Relaxed structures from a DFT study of Co on Ga's site at the perfect basal screw dislocation in GaN (P63mc)

They can include metastable forms and reference structures, such as a clean host or a free molecule. Learned potentials proposed many of the starting structures, and made any amorphous part.

The defect in the perfect supercell (CoGa287N288, net moment 4 μB), relaxed in r2SCAN:
576
Lattice="16.5425 -15.5511 0 16.5425 15.5511 0 0 0 12.7345" pbc="T T T"
N 18.375 -13.605 0.011
Ga 14.704 -12.964 0.001
N 14.704 -11.011 0.001
N 20.218 -11.014 0.001
Ga 12.866 -10.372 0.001
Ga 18.38 -10.376 0.001
N 12.866 -8.419 0
N 18.381 -8.421 0.001
N 23.895 -8.419 0
Ga 9.19 -7.78 0
Ga 14.704 -7.78 0
Ga 20.218 -7.781 0
N 9.19 -5.827 0
N 14.704 -5.827 0
N 20.219 -5.828 0
N 25.733 -5.827 0
Ga 7.352 -5.189 -0.001
Ga 12.866 -5.188 0
Ga 18.381 -5.189 0
Ga 23.895 -5.189 0
N 12.866 -3.235 0
N 18.381 -3.235 0
N 23.895 -3.235 0
N 29.41 -3.235 0.001
Ga 9.19 -2.597 -0.001
Ga 14.704 -2.597 0
Ga 20.219 -2.597 0
Ga 25.733 -2.597 0
N 9.189 -0.643 -0.001
N 14.704 -0.643 0
N 20.219 -0.644 0
N 25.733 -0.643 0
N 31.248 -0.643 0
Co 1.836 -0.014 0.006
Ga 12.866 -0.005 0
Ga 18.381 -0.005 0
Ga 23.895 -0.005 0
Ga 29.41 -0.004 0
N 7.352 1.948 -0.001
N 12.866 1.948 0
N 18.381 1.948 0
N 23.895 1.948 0
N 29.409 1.949 0.001
Ga 3.672 2.579 0.005
Ga 9.19 2.587 -0.001
Ga 14.704 2.587 0
Ga 20.219 2.587 0
Ga 25.733 2.587 0
N 9.19 4.54 0
N 14.704 4.54 0
N 20.219 4.54 0
N 25.733 4.54 0
Ga 7.352 5.179 0
Ga 12.866 5.179 0
Ga 18.38 5.178 0
Ga 23.895 5.179 0
N 12.867 7.132 0
N 18.381 7.132 0
N 23.895 7.132 0
Ga 9.19 7.771 0
Ga 14.705 7.771 0
Ga 20.219 7.77 0
N 14.705 9.725 0.001
N 20.219 9.723 -0.001
Ga 12.867 10.363 0
Ga 18.38 10.36 0
N 18.38 12.312 0
Ga 14.705 12.955 0
N 15.619 -13.6 1.595
Ga 17.458 -12.964 1.6
N 11.947 -11.01 1.592
N 17.46 -11.01 1.595
Ga 15.622 -10.372 1.593
Ga 21.137 -10.373 1.592
N 10.109 -8.419 1.592
N 15.623 -8.419 1.592
N 21.138 -8.419 1.592
Ga 11.947 -7.78 1.592
Ga 17.462 -7.781 1.592
Ga 22.976 -7.781 1.592
N 6.433 -5.827 1.591
N 11.947 -5.827 1.592
N 17.462 -5.828 1.592
N 22.976 -5.827 1.592
Ga 10.109 -5.188 1.591
Ga 15.624 -5.189 1.592
Ga 21.138 -5.189 1.592
Ga 26.652 -5.188 1.592
N 4.595 -3.237 1.591
N 10.109 -3.235 1.591
N 15.624 -3.235 1.592
N 21.138 -3.235 1.592
N 26.652 -3.235 1.592
Ga 6.431 -2.597 1.59
Ga 11.947 -2.597 1.591
Ga 17.462 -2.597 1.592
Ga 22.976 -2.597 1.592
Ga 28.49 -2.596 1.592
N 0.913 -0.627 1.603
N 6.429 -0.643 1.589
N 11.947 -0.643 1.591
N 17.462 -0.644 1.592
N 22.976 -0.643 1.592
N 28.49 -0.643 1.592
Ga 4.587 -0.005 1.586
Ga 10.109 -0.005 1.591
Ga 15.623 -0.005 1.592
Ga 21.138 -0.005 1.592
Ga 26.652 -0.005 1.592
Ga 32.162 0 1.592
N 4.595 1.946 1.593
N 10.109 1.949 1.591
N 15.623 1.948 1.592
N 21.138 1.948 1.592
N 26.652 1.949 1.592
Ga 6.433 2.586 1.591
Ga 11.947 2.587 1.591
Ga 17.462 2.587 1.592
Ga 22.976 2.587 1.592
Ga 28.489 2.588 1.592
N 6.433 4.54 1.592
N 11.947 4.541 1.592
N 17.462 4.54 1.592
N 22.976 4.54 1.592
Ga 10.109 5.179 1.592
Ga 15.623 5.179 1.592
Ga 21.138 5.179 1.592
Ga 26.652 5.179 1.592
N 10.11 7.132 1.592
N 15.624 7.132 1.592
N 21.138 7.132 1.592
Ga 11.948 7.771 1.592
Ga 17.462 7.77 1.592
Ga 22.976 7.77 1.591
N 11.948 9.724 1.592
N 17.461 9.724 1.592
Ga 15.625 10.365 1.592
Ga 21.138 10.361 1.591
N 15.626 12.32 1.592
Ga 17.464 12.961 1.588
N 18.381 -13.599 3.189
Ga 14.702 -12.962 3.187
N 14.703 -11.009 3.186
N 20.219 -11.01 3.184
Ga 12.865 -10.371 3.185
Ga 18.381 -10.372 3.186
N 12.866 -8.418 3.184
N 18.381 -8.419 3.185
N 23.895 -8.419 3.184
Ga 9.19 -7.78 3.184
Ga 14.704 -7.78 3.184
Ga 20.219 -7.78 3.184
N 9.19 -5.827 3.183
N 14.704 -5.827 3.184
N 20.219 -5.827 3.184
N 25.733 -5.827 3.184
Ga 7.352 -5.188 3.183
Ga 12.866 -5.188 3.184
Ga 18.381 -5.189 3.184
Ga 23.895 -5.188 3.184
N 7.352 -3.235 3.182
N 12.866 -3.235 3.183
N 18.381 -3.235 3.184
N 23.895 -3.235 3.184
N 29.41 -3.234 3.184
Ga 3.677 -2.596 3.182
Ga 9.19 -2.596 3.182
Ga 14.704 -2.597 3.183
Ga 20.219 -2.597 3.184
Ga 25.733 -2.597 3.184
N 3.677 -0.643 3.181
N 9.189 -0.643 3.182
N 14.704 -0.643 3.183
N 20.219 -0.643 3.184
N 25.733 -0.643 3.184
N 31.244 -0.641 3.186
Ga 1.841 0 3.187
Ga 7.35 -0.005 3.181
Ga 12.866 -0.005 3.183
Ga 18.381 -0.005 3.184
Ga 23.895 -0.005 3.184
Ga 29.407 -0.004 3.185
N 7.352 1.948 3.183
N 12.866 1.949 3.183
N 18.381 1.948 3.184
N 23.895 1.948 3.184
N 29.407 1.949 3.185
Ga 3.676 2.588 3.184
Ga 9.19 2.587 3.183
Ga 14.704 2.587 3.183
Ga 20.219 2.587 3.184
Ga 25.733 2.587 3.184
N 9.19 4.54 3.183
N 14.704 4.54 3.184
N 20.219 4.54 3.184
N 25.733 4.54 3.184
Ga 7.352 5.179 3.183
Ga 12.866 5.179 3.183
Ga 18.381 5.179 3.184
Ga 23.895 5.179 3.184
N 12.867 7.133 3.184
N 18.381 7.132 3.183
N 23.895 7.132 3.183
Ga 9.19 7.771 3.184
Ga 14.705 7.772 3.183
Ga 20.218 7.771 3.183
N 14.705 9.726 3.183
N 20.218 9.725 3.183
Ga 12.867 10.363 3.184
Ga 18.38 10.365 3.182
N 18.38 12.32 3.181
Ga 14.705 12.957 3.184
N 15.623 -13.601 4.777
Ga 17.461 -12.962 4.78
N 11.947 -11.01 4.776
N 17.461 -11.009 4.777
Ga 15.623 -10.371 4.777
Ga 21.138 -10.372 4.776
N 10.109 -8.419 4.775
N 15.623 -8.418 4.776
N 21.138 -8.419 4.776
Ga 11.947 -7.78 4.776
Ga 17.462 -7.78 4.776
Ga 22.976 -7.78 4.776
N 6.433 -5.827 4.774
N 11.947 -5.827 4.775
N 17.462 -5.827 4.776
N 22.976 -5.827 4.776
Ga 10.109 -5.188 4.775
Ga 15.623 -5.188 4.776
Ga 21.138 -5.189 4.776
Ga 26.652 -5.188 4.776
N 4.595 -3.235 4.774
N 10.109 -3.235 4.774
N 15.623 -3.235 4.775
N 21.138 -3.235 4.776
N 26.652 -3.235 4.776
Ga 6.433 -2.597 4.774
Ga 11.947 -2.596 4.775
Ga 17.462 -2.597 4.775
Ga 22.976 -2.597 4.776
Ga 28.491 -2.596 4.776
N 0.92 -0.641 4.778
N 6.434 -0.643 4.774
N 11.947 -0.643 4.774
N 17.462 -0.644 4.775
N 22.976 -0.643 4.776
N 28.49 -0.643 4.777
Ga 4.596 -0.004 4.773
Ga 10.109 -0.005 4.774
Ga 15.623 -0.005 4.775
Ga 21.138 -0.005 4.776
Ga 26.652 -0.005 4.776
Ga 32.166 -0.004 4.777
N 4.595 1.949 4.776
N 10.109 1.949 4.775
N 15.623 1.948 4.775
N 21.138 1.948 4.775
N 26.651 1.949 4.776
Ga 6.434 2.587 4.775
Ga 11.947 2.587 4.775
Ga 17.462 2.587 4.775
Ga 22.976 2.587 4.776
Ga 28.489 2.588 4.777
N 6.433 4.541 4.775
N 11.947 4.541 4.775
N 17.461 4.54 4.775
N 22.976 4.54 4.776
Ga 10.109 5.179 4.775
Ga 15.624 5.179 4.775
Ga 21.138 5.179 4.775
Ga 26.651 5.179 4.776
N 10.11 7.133 4.775
N 15.624 7.133 4.775
N 21.138 7.132 4.775
Ga 11.948 7.771 4.775
Ga 17.462 7.772 4.775
Ga 22.976 7.771 4.775
N 11.948 9.725 4.775
N 17.462 9.726 4.774
Ga 15.624 10.364 4.775
Ga 21.138 10.363 4.775
N 15.624 12.317 4.775
Ga 17.462 12.957 4.775
N 18.381 -13.601 6.37
Ga 14.704 -12.964 6.369
N 14.704 -11.01 6.369
N 20.219 -11.01 6.368
Ga 12.866 -10.372 6.368
Ga 18.381 -10.371 6.369
N 12.866 -8.419 6.368
N 18.381 -8.418 6.368
N 23.895 -8.419 6.367
Ga 9.19 -7.78 6.367
Ga 14.704 -7.78 6.368
Ga 20.219 -7.78 6.368
N 9.19 -5.827 6.367
N 14.704 -5.827 6.367
N 20.219 -5.827 6.368
N 25.733 -5.827 6.367
Ga 7.352 -5.189 6.366
Ga 12.866 -5.188 6.367
Ga 18.381 -5.189 6.368
Ga 23.895 -5.188 6.367
N 7.352 -3.235 6.366
N 12.866 -3.235 6.367
N 18.381 -3.235 6.367
N 23.895 -3.235 6.367
N 29.41 -3.235 6.368
Ga 3.677 -2.596 6.366
Ga 9.19 -2.597 6.366
Ga 14.704 -2.597 6.367
Ga 20.219 -2.597 6.367
Ga 25.733 -2.597 6.368
N 3.678 -0.643 6.364
N 9.191 -0.643 6.366
N 14.704 -0.643 6.367
N 20.219 -0.644 6.367
N 25.733 -0.643 6.368
N 31.248 -0.643 6.369
Ga 1.84 -0.003 6.368
Ga 7.353 -0.005 6.365
Ga 12.866 -0.005 6.366
Ga 18.381 -0.005 6.367
Ga 23.895 -0.005 6.368
Ga 29.41 -0.005 6.368
N 7.352 1.949 6.367
N 12.866 1.949 6.367
N 18.381 1.948 6.367
N 23.895 1.948 6.367
N 29.409 1.949 6.368
Ga 3.677 2.588 6.368
Ga 9.191 2.587 6.367
Ga 14.704 2.587 6.367
Ga 20.219 2.587 6.367
Ga 25.733 2.587 6.368
N 9.19 4.541 6.367
N 14.704 4.54 6.367
N 20.218 4.54 6.367
N 25.733 4.54 6.368
Ga 7.353 5.179 6.367
Ga 12.866 5.179 6.367
Ga 18.381 5.179 6.367
Ga 23.895 5.179 6.367
N 12.867 7.133 6.367
N 18.381 7.132 6.367
N 23.895 7.132 6.367
Ga 9.191 7.771 6.367
Ga 14.705 7.771 6.367
Ga 20.219 7.771 6.367
N 14.705 9.725 6.367
N 20.219 9.724 6.366
Ga 12.867 10.363 6.367
Ga 18.381 10.363 6.367
N 18.381 12.317 6.366
Ga 14.706 12.955 6.368
N 15.624 -13.602 7.96
Ga 17.462 -12.963 7.962
N 11.947 -11.011 7.96
N 17.461 -11.01 7.96
Ga 15.623 -10.372 7.96
Ga 21.138 -10.372 7.96
N 10.109 -8.419 7.959
N 15.623 -8.419 7.96
N 21.138 -8.418 7.96
Ga 11.947 -7.78 7.959
Ga 17.462 -7.78 7.96
Ga 22.976 -7.78 7.959
N 6.433 -5.827 7.958
N 11.947 -5.827 7.959
N 17.462 -5.827 7.96
N 22.976 -5.827 7.959
Ga 10.109 -5.188 7.959
Ga 15.623 -5.189 7.959
Ga 21.138 -5.189 7.96
Ga 26.652 -5.188 7.959
N 4.596 -3.235 7.957
N 10.11 -3.235 7.958
N 15.623 -3.235 7.959
N 21.138 -3.235 7.959
N 26.653 -3.235 7.959
Ga 6.434 -2.597 7.957
Ga 11.947 -2.597 7.958
Ga 17.462 -2.597 7.959
Ga 22.976 -2.597 7.959
Ga 28.491 -2.596 7.96
N 0.921 -0.643 7.958
N 6.435 -0.643 7.957
N 11.948 -0.643 7.958
N 17.462 -0.643 7.959
N 22.976 -0.644 7.959
N 28.492 -0.643 7.961
Ga 4.598 -0.004 7.955
Ga 10.11 -0.005 7.958
Ga 15.623 -0.005 7.959
Ga 21.138 -0.005 7.959
Ga 26.653 -0.005 7.96
Ga 32.169 -0.005 7.961
N 4.595 1.949 7.959
N 10.109 1.949 7.958
N 15.623 1.948 7.959
N 21.138 1.948 7.959
N 26.652 1.948 7.96
Ga 6.433 2.588 7.959
Ga 11.947 2.587 7.959
Ga 17.462 2.587 7.959
Ga 22.976 2.587 7.959
Ga 28.49 2.587 7.96
N 6.433 4.541 7.959
N 11.947 4.54 7.959
N 17.462 4.54 7.959
N 22.976 4.54 7.959
Ga 10.11 5.179 7.959
Ga 15.623 5.179 7.959
Ga 21.138 5.178 7.959
Ga 26.652 5.179 7.959
N 10.11 7.133 7.959
N 15.624 7.132 7.959
N 21.138 7.132 7.958
Ga 11.948 7.771 7.959
Ga 17.462 7.771 7.958
Ga 22.976 7.771 7.959
N 11.948 9.724 7.959
N 17.462 9.724 7.958
Ga 15.624 10.363 7.959
Ga 21.138 10.362 7.958
N 15.625 12.316 7.959
Ga 17.463 12.955 7.959
N 7.352 -3.235 9.55
Ga 3.677 -2.597 9.549
Ga 9.19 -2.597 9.55
N 3.679 -0.644 9.545
N 9.191 -0.643 9.549
Ga 1.844 -0.002 9.55
Ga 7.354 -0.004 9.548
N 20.219 9.722 9.55
Ga 18.381 10.361 9.55
N 18.383 12.313 9.549
N 18.381 -13.601 9.554
Ga 14.705 -12.965 9.552
N 14.704 -11.011 9.552
N 20.219 -11.01 9.551
Ga 12.867 -10.372 9.552
Ga 18.38 -10.374 9.553
N 12.867 -8.419 9.551
N 18.38 -8.42 9.552
N 23.895 -8.419 9.551
Ga 9.19 -7.78 9.551
Ga 14.705 -7.78 9.552
Ga 20.219 -7.781 9.552
N 9.19 -5.827 9.55
N 14.704 -5.827 9.551
N 20.219 -5.828 9.551
N 25.733 -5.827 9.551
Ga 7.352 -5.189 9.55
Ga 12.866 -5.188 9.551
Ga 18.381 -5.189 9.551
Ga 23.895 -5.189 9.551
N 12.866 -3.235 9.55
N 18.381 -3.235 9.551
N 23.895 -3.235 9.551
N 29.411 -3.235 9.551
Ga 14.704 -2.597 9.551
Ga 20.219 -2.597 9.551
Ga 25.733 -2.597 9.551
N 14.704 -0.643 9.551
N 20.219 -0.644 9.551
N 25.733 -0.643 9.551
N 31.252 -0.643 9.555
Ga 12.866 -0.005 9.55
Ga 18.381 -0.005 9.551
Ga 23.895 -0.005 9.551
Ga 29.412 -0.005 9.553
N 7.352 1.949 9.55
N 12.866 1.949 9.55
N 18.381 1.948 9.551
N 23.895 1.948 9.551
N 29.409 1.948 9.552
Ga 3.676 2.588 9.552
Ga 9.19 2.587 9.55
Ga 14.704 2.587 9.551
Ga 20.219 2.587 9.551
Ga 25.733 2.587 9.551
N 9.19 4.541 9.551
N 14.704 4.54 9.551
N 20.219 4.54 9.551
N 25.733 4.54 9.551
Ga 7.352 5.179 9.551
Ga 12.866 5.179 9.551
Ga 18.381 5.178 9.55
Ga 23.895 5.179 9.551
N 12.867 7.132 9.551
N 18.381 7.131 9.55
N 23.895 7.132 9.55
Ga 9.191 7.771 9.551
Ga 14.705 7.771 9.551
Ga 20.219 7.77 9.55
N 14.705 9.724 9.55
Ga 12.867 10.363 9.551
Ga 14.707 12.955 9.552
N 15.622 -13.605 11.144
N 11.947 -11.011 11.143
N 17.461 -11.014 11.144
Ga 15.624 -10.373 11.144
Ga 21.137 -10.374 11.144
N 10.109 -8.419 11.143
N 15.624 -8.419 11.143
N 21.138 -8.42 11.143
Ga 11.947 -7.78 11.143
Ga 17.462 -7.781 11.144
Ga 22.976 -7.781 11.143
N 6.434 -5.828 11.142
N 11.947 -5.827 11.143
N 17.462 -5.828 11.143
N 22.976 -5.827 11.143
Ga 10.109 -5.188 11.142
Ga 15.624 -5.189 11.143
Ga 21.138 -5.189 11.143
Ga 26.652 -5.188 11.143
N 4.596 -3.238 11.14
N 10.109 -3.235 11.142
N 15.623 -3.235 11.143
N 21.138 -3.235 11.143
N 26.653 -3.235 11.143
Ga 6.432 -2.596 11.141
Ga 11.947 -2.597 11.142
Ga 17.462 -2.597 11.143
Ga 22.976 -2.597 11.143
Ga 28.491 -2.597 11.143
N 0.932 -0.652 11.134
N 6.435 -0.643 11.139
N 11.947 -0.643 11.142
N 17.462 -0.644 11.143
N 22.976 -0.644 11.143
N 28.491 -0.643 11.143
Ga 4.595 -0.002 11.136
Ga 10.109 -0.005 11.142
Ga 15.623 -0.005 11.143
Ga 21.138 -0.005 11.143
Ga 26.652 -0.005 11.143
Ga 32.175 -0.005 11.148
N 10.109 1.949 11.142
N 15.623 1.948 11.142
N 21.138 1.948 11.143
N 26.652 1.948 11.143
N 4.594 1.95 11.144
Ga 6.432 2.587 11.143
Ga 11.947 2.587 11.142
Ga 17.462 2.587 11.143
Ga 22.976 2.587 11.143
Ga 28.49 2.587 11.143
N 6.433 4.541 11.143
N 11.947 4.54 11.143
N 17.462 4.54 11.143
N 22.976 4.54 11.143
Ga 10.109 5.179 11.143
Ga 15.623 5.179 11.143
Ga 21.138 5.178 11.143
Ga 26.652 5.179 11.143
N 10.11 7.132 11.143
N 15.623 7.132 11.143
N 21.138 7.131 11.142
Ga 11.948 7.771 11.143
Ga 17.462 7.77 11.142
Ga 22.976 7.77 11.142
N 11.948 9.724 11.143
N 17.462 9.723 11.142
Ga 15.624 10.362 11.143
Ga 21.138 10.361 11.141
N 15.624 12.314 11.143
Ga 17.463 12.952 11.142
Ga 17.46 -12.971 11.15
N 7.351 -3.235 12.733
Ga 3.675 -2.6 12.732
N 3.678 -0.653 12.718
Ga 7.35 -0.005 12.732
